Simulation summary

hexagonal copper gallium diselenide (P6$_3$/mmc, hexagonal), under biaxial strain of +3% in the (0001) plane / PBE+D3(BJ) (remark: doubtful) / D(E) averaged from about 0.2 eV below to about 0.2 eV above E$_F$: 0.029 states/eV per atom
AuAg2In2 (Aea2), at 2 GPa / PBEsol (remark: doubtful) / D(E) averaged from about 0.2 eV below to about 0.2 eV above E$_F$: 0.375 states/eV per atom
L12 FeNi$_3$ (Pm$\bar{3}$m, cubic) / LDA / D(E) averaged from about 0.2 eV below to about 0.2 eV above E$_F$: 0.761 states/eV per atom / spin polarization near E$_F$: -58.74 % / largest single-site spin moment (m$_{max}$): 2.795 Bohr magnetons; vs measured: ordered moment = 2.97 μB (Cu3Au type, for Fe, ordered, neutron diffraction)
SiGe (I-4m2), on the lattice of SiSn / revPBE / D(E) averaged from about 0.2 eV below to about 0.2 eV above E$_F$: 0.460 states/eV per atom
trigonal ordered Si$_{1.5}$Ge$_{0.5}$C (P3m1, trigonal), external pressure of 8 GPa / LDA / D(E) averaged from about 0.2 eV below to about 0.2 eV above E$_F$: 0.235 states/eV per atom
trigonal hafnium tantalum vanadium telluride (HfTaVTe$_6$) (P3m1, trigonal) / PBE+D3(BJ) / D(E) averaged from about 0.2 eV below to about 0.2 eV above E$_F$: 0.610 states/eV per atom / spin polarization near E$_F$: 32.63 % / largest single-site spin moment (m$_{max}$): 1.296 Bohr magnetons
orthorhombic Rh-Co-Pt-Al compound Rh$_2$CoPtAl$_4$ (Cmmm, orthorhombic) / PBEsol / D(E) averaged from about 0.2 eV below to about 0.2 eV above E$_F$: 0.399 states/eV per atom / spin polarization near E$_F$: -2.44 % / largest single-site spin moment (m$_{max}$): 0.250 Bohr magnetons
Si4GeSn3 (Cm), -1% uniaxial strain along [100] / PBEsol / D(E) averaged from about 0.2 eV below to about 0.2 eV above E$_F$: 0.040 states/eV per atom / ΔE vs. the undeformed cell: 0.870 meV atom⁻¹ / tension-positive uniaxial stress: -1.053 GPa
beta-CoGa / revPBE / D(E) averaged from about 0.2 eV below to about 0.2 eV above E$_F$: 0.632 states/eV per atom / avg. Fermi velocity v$_F$: 2.450 10⁵ m/s
tetragonal Ca-Zn-Ga compound CaZn$_2$Ga$_2$ (P4/nmm, tetragonal), lattice parameters set to BaZn$_2$Ga$_2$ values / PBE / D(E) averaged from about 0.2 eV below to about 0.2 eV above E$_F$: 0.395 states/eV per atom
monoclinic molybdenum cobalt sulfide (Mo$_2$CoS$_4$) (C2/m, monoclinic), under biaxial strain of -0.75% in the (010) plane / PBE / D(E) averaged from about 0.2 eV below to about 0.2 eV above E$_F$: 0.531 states/eV per atom / ΔE vs. the undeformed cell: 1.559 meV atom⁻¹ / ⟨σ$_∥$⟩ (tension positive): -1.880 GPa
monoclinic Fe-Co compound FeCo$_5$ (Cm, monoclinic), shear strain of +1.8% between the [001] and [010] directions / PBEsol / D(E) averaged from about 0.2 eV below to about 0.2 eV above E$_F$: 0.929 states/eV per atom / spin polarization near E$_F$: -52.11 % / largest single-site spin moment (m$_{max}$): 2.395 Bohr magnetons / ΔE vs. the undeformed cell: 0.909 meV atom⁻¹ / shear stress component: 1.545 GPa